rutile SnO2, complex of a nitrogen substitutional on oxygen and an aluminum substitutional on tin, charge -1, spin 1/2, about C2v symmetry, nucleus: O with 3 Sn at 2.06 to 2.08 Å, 2.99 Å from the atom with the most spin, mean of 4 alike | DD-PBE0 on HSE06 geometries | isotropic ¹⁷O HFCC: -2.24 MHz | ¹⁷O anisotropic hfi parameter (A∥ − a)/2: -1.96 MHz | electric quadrupole interaction constant eQV_zz/h of O-17: 6.50 MHz | site spin magnetisation (Voronoi-cell integration): 0.010 electrons
MoN in Pnma, interstitial F, under 1 bar each of HF and H2, if no compound forms | PBEsol on rescaled r2SCAN geometries (remark: not checked against measurements; the defect's cell may have distorted, which slightly raises its energy) | base-10 logarithm of the solid solubility of fluorine at 100 °C in atoms per matrix atom: -73.7 | base-10 logarithm of the solid solubility of fluorine at 400 °C in atoms per matrix atom: -43.3 | base-10 logarithm of the solid solubility of fluorine at 800 °C in atoms per matrix atom: -29.1
β-Si3N4(0001) with surface group densities of 6.0 nm⁻² for OH and 6.0 nm⁻² for NH, etch step (*N)2(*NH)Si(OH) + H2O(g) → (*N)(*NH)Si(OH)2 + *NH (H2O breaking the Si-N back bond (to *N), with a neighbouring group of the surface as the proton's relay), 1.50 nm² cell | rev-vdW-DF2//r2SCAN+rVV10 (remark: not checked against measurements; the surface is metastable, as it has a lower form) | pre-reaction adsorption energy (negative = favorable): -0.58 eV | product energy minus the sum of the isolated reactant energies: 0.82 eV | reaction energy from separated reactants to product at the most favorable site found: 0.07 eV
diamond-cubic Ge in Fd-3m, complex of interstitial fluorine and a substitutional silicon atom, at the measured lattice, charge +1, C1 symmetry | r2SCAN meta-GGA | d(Si–F) at the defect (64-atom host supercell, 1 k-point): 1.686 angstrom | total spin magnetic moment: 0 Bohr magnetons
rupture of the Si–N linkage of Si(NH2)(OH)2–N(SiH3)2 (a molecular model of silicon nitride) by H3PO4 and H3O⁺ acting together in water, 3 further explicit waters, etchant at 1 mol/L, its parts already together, associative path | LC-ωPBE-D3(BJ)/SMD//B3LYP-D4 (remark: this method missed its lab check) | Gibbs free energy of association of the separated reactants into the reactant complex at 25 °C: -13.6 kJ mol⁻¹ | Gibbs free energy change at 25 °C from the separated reactants to transition state 1 (Si-O bond-forming step): -5.7 kJ mol⁻¹ | free energy of intermediate 1 (adduct) at 25 °C with respect to the separated reactants: -32.4 kJ mol⁻¹ | ΔG(TS2, 2 H transfers) vs. separated reactants at 25 °C: 10.3 kJ mol⁻¹ | Gibbs free energy of the second intermediate (adduct) relative to the separated reactants at 25 °C: -25.3 kJ mol⁻¹ | Gibbs free energy change from the isolated reactants to transition state 3 (silicon–nitrogen bond scission) at 25 °C: -12.5 kJ mol⁻¹
amorphous indium gallium zinc oxide with an atomic ratio of In:Ga:Zn = 1:3:2, O atom (bonded to 3 Ga and 1 Zn; 3.63 Å from the defect) at interstitial H (charge +1; as a hydroxyl; nearest metals Zn at 2.3 Å, In at 2.6 Å, Ga at 2.8 Å, Zn at 2.9 Å and Ga at 2.9 Å) | r2SCAN meta-GGA (remark: such values missed their lab check; a learned potential made the glass; includes a lasting rearrangement of the glass) | NQCC C_Q for ¹⁷O: -3.77 MHz | EFG asymmetry parameter η: 0.49
Pca2_1 Hf0.5Zr0.5O2 (101) slab in vacuum (8 cation layers), polar axis c, Hf and Zr in alternate planes, at +3% biaxial strain, with 1 × (OH⁻ added on the positive face and H⁺ added on the negative face) per 39 Å² cell | LDA on r2SCAN+rVV10 geometries (remark: not checked against measurements; includes the effect of the field from its faces' net charge; the bare film is only metastable) | energy of reaction of the pristine film with H2O, per charge pair formed on its faces (negative if exothermic): -2.389 eV
4H-SiC in P63mc, complex of a chlorine substitutional on carbon and an aluminum substitutional on silicon, 4H polytype, charge +1, spin 1/2, on the hexagonal site of C and the hexagonal site of Si, about Cs symmetry, nucleus: Si with 3 C at 1.83 Å, 1 Cl at 2.48 Å and 3 Si at 2.62 to 2.64 Å, with the most spin | r2SCAN on HSE06 geometries | site spin magnetisation (Voronoi-cell integration): 0.309 electrons
Si(100)-(2×1):H with one H on each dimer atom, etch step (*Si)2(*SiH)SiH + H2O(g) + NH3(g) → (*Si)2(*SiH)Si(OH) + H2(g) + NH3(g) (H2O replacing H, with NH3 as the proton's relay), 1.18 nm² cell | ωB97M-V//r2SCAN+rVV10 (remark: r2SCAN+rVV10 missed its lab check on barriers; the saddle may be that of another motion) | transition-state energy relative to the separated reactants: 0.28 eV
Pca2₁ HfO2 with 6.25% Sc on cation sites, compensated by vacancies on 1.56% of O sites, (001) film at -1% biaxial strain, one quasi-random Hf30Sc2O63 cell, uniform polarization reversal with oxygen crossing the cation planes, through Pbcm | r2SCAN meta-GGA (remark: not checked against measurements) | polarisation switching barrier: 174.0 meV per formula unit | end-point energy difference of the switching path (final minus initial) at fixed dopant arrangement: 1.8 meV per formula unit | Ps along c (ΔP/2): 67.9 μC cm⁻²
the reaction AlH(CH3)2I* + Cu* → Al(CH3)2I* + CuH* on Al/Cu-terminated η2-CuAl(001) (axes b < c < a) | rev-vdW-DF2 (remark: this method puts whole depositions too far uphill) | ΔrE for separately adsorbed species: -0.57 eV
N_O near the SiO2/GaN polar-face interfaces, 0.7 Å into the amorphous SiO2 from interface 1, the Ga face, (0001), of GaN against SiO2, at a site bonded to 2 Ga + 1 Si | HSE06 hybrid DFT (remark: one site in one model; this method missed its lab check) | Fermi-contact term A_iso for N-14, atom of highest spin density, q = 0: 29.1 MHz